Q: What does r²SCAN+rVV10 give for H2S over a complete fcc-hollow H adlayer on Ru(0001) (adsorbed without dissociation, 0.99/nm²)?
A: The slab deformation energy is 0.00 eV, the adsorbate strain energy (distortion/interaction analysis) is 0.00 eV, the adsorbate-surface interaction energy relative to the deformed fragments is -0.21 eV, the adsorption energy contribution from nonlocal vdW correlation is -0.14 eV, the ZPE change on adsorption is 0.02 eV and the highest-frequency harmonic mode of the adsorbate is 2699 cm-1.

Task: estimate the r²SCAN+rVV10 result for aniline adsorbed on bare GaN(10-10) (coverage 1.01 per nm², intact).
Answer: slab deformation energy 0.19 eV, adsorbate strain energy (distortion/interaction analysis) 0.08 eV, adsorbate-surface interaction energy relative to the deformed fragments -2.30 eV and adsorption energy contribution from nonlocal vdW correlation -0.49 eV

Task: estimate the r²SCAN+rVV10 result for atomic O adsorbed on hydroxylated anatase TiO2(001), with 4.7 terminal OH per nm² (adsorbate surface density 0.78 × 10¹⁸ m⁻²) (remark: the real surface's reconstruction is left out; a bond of the surface opens).
Answer: slab deformation energy 1.98 eV, adsorbate-surface interaction energy relative to the deformed fragments -4.04 eV, adsorption energy contribution from nonlocal vdW correlation -0.14 eV, ZPE change on adsorption 0.09 eV and highest-frequency harmonic mode of the adsorbate 915 cm-1

Q: What does r²SCAN+rVV10 give for dicobalt hexacarbonyl tert-butylacetylene adsorbed on bare MgO(100) (adsorbed without dissociation, 0.71/nm²)?
A: The slab deformation energy is 0.05 eV, the adsorbate strain energy (distortion/interaction analysis) is 0.05 eV, the adsorbate-surface interaction energy relative to the deformed fragments is -1.11 eV and the adsorption energy contribution from nonlocal vdW correlation is -0.65 eV.

Q: What does r²SCAN+rVV10 give for NMe3 adsorbed on bare NiAl(110) (adsorbed without dissociation, 1.08/nm²)?
A: The slab deformation energy is 0.19 eV, the adsorbate strain energy (distortion/interaction analysis) is 0.06 eV, the adsorbate-surface interaction energy relative to the deformed fragments is -1.36 eV and the adsorption energy contribution from nonlocal vdW correlation is -0.35 eV.

Task: estimate the r²SCAN+rVV10 result for SiMe3Cl adsorbed on a free monolayer of MoS2 (adsorbed without dissociation, 0.72/nm²).
Answer: slab deformation energy 0.00 eV, adsorbate strain energy (distortion/interaction analysis) 0.00 eV, adsorbate-surface interaction energy relative to the deformed fragments -0.37 eV and adsorption energy contribution from nonlocal vdW correlation -0.29 eV

Q: What does r²SCAN+rVV10 give for O2 on non-crystalline Si3N4 with surface densities of 4.3 NH2 and 4.3 NH per nm² (adsorbed without dissociation, 0.86/nm²) (remark: one small patch, and a learned potential made the glass; the surface is metastable, as it has a lower form; at best metastable, as a reacted form is lower in r2SCAN+rVV10)?
A: The slab deformation energy is 0.00 eV, the adsorbate strain energy (distortion/interaction analysis) is 0.00 eV, the adsorbate-surface interaction energy relative to the deformed fragments is -0.18 eV, the adsorption energy contribution from nonlocal vdW correlation is -0.12 eV, the ZPE change on adsorption is 0.02 eV and the highest-frequency harmonic mode of the adsorbate is 1601 cm-1.

Q: What does r²SCAN+rVV10 give for EtSH adsorbed on bare NiSi(010), in the setting Pnma, whose b is the shortest axis (coverage 0.89 per nm², intact) (remark: the thin slab distorts; the surface is metastable, as it has a lower form; at best metastable, as a reacted form is lower in r2SCAN+rVV10)?
A: The slab deformation energy is 0.12 eV, the adsorbate strain energy (distortion/interaction analysis) is 0.01 eV, the adsorbate-surface interaction energy relative to the deformed fragments is -1.33 eV and the adsorption energy contribution from nonlocal vdW correlation is -0.31 eV.

Task: estimate the r²SCAN+rVV10 result for HfCp2Cl2 adsorbed on hydroxylated monoclinic ZrO2(-111), with 4.5 bridging OH per nm² (adsorbed without dissociation, 0.75/nm²) (remark: partly dissociated, with a bond stretched by over 18%; at best metastable, as a reacted form is lower in r2SCAN+rVV10; a bond of the surface opens).
Answer: slab deformation energy 1.10 eV, adsorbate strain energy (distortion/interaction analysis) 1.55 eV, adsorbate-surface interaction energy relative to the deformed fragments -4.20 eV and adsorption energy contribution from nonlocal vdW correlation -0.76 eV

Q: What does r²SCAN+rVV10 give for O3 adsorbed on amorphous Si2N2O with 1.7 NH2, 3.4 OH and 3.4 NH per nm² (coverage 0.85 per nm², intact) (remark: the gap nearly closes, so it's sensitive to the cell and method; one small patch, and a learned potential made the glass; the surface is metastable, as it has a lower form; at best metastable, as a reacted form is lower in r2SCAN+rVV10)?
A: The slab deformation energy is 0.03 eV, the adsorbate strain energy (distortion/interaction analysis) is 0.02 eV, the adsorbate-surface interaction energy relative to the deformed fragments is -0.59 eV, the adsorption energy contribution from nonlocal vdW correlation is -0.19 eV, the ZPE change on adsorption is 0.03 eV and the highest-frequency harmonic mode of the adsorbate is 1154 cm-1.

Task: estimate the r²SCAN+rVV10 result for AlMe2Cl adsorbed on bare monoclinic WO3(001) (adsorbed without dissociation, 0.92/nm²) (remark: at best metastable, as a reacted form is lower in r2SCAN+rVV10).
Answer: slab deformation energy 0.47 eV, adsorbate strain energy (distortion/interaction analysis) 0.52 eV, adsorbate-surface interaction energy relative to the deformed fragments -2.78 eV and adsorption energy contribution from nonlocal vdW correlation -0.39 eV

Task: estimate the r²SCAN+rVV10 result for NF3 adsorbate on TiN(111) capped with a saturated NH layer in place of the next N layer (adsorbed without dissociation, 1.08/nm²) (remark: an idealized termination; at best metastable, as a reacted form is lower in r2SCAN+rVV10).
Answer: slab deformation energy 0.00 eV, adsorbate strain energy (distortion/interaction analysis) 0.00 eV, adsorbate-surface interaction energy relative to the deformed fragments -0.20 eV, adsorption energy contribution from nonlocal vdW correlation -0.15 eV, ZPE change on adsorption 0.01 eV and highest-frequency harmonic mode of the adsorbate 1033 cm-1